According to rev-vdW-DF2, atomic H adsorbed on Ni-terminated δ-Ni2Si(100) (axes b < a < c) precovered with 5.7 I per nm² (in-plane cell area 1.05 nm²) has a shortest bond from adsorbate H to surface Ni of 1.61 Å.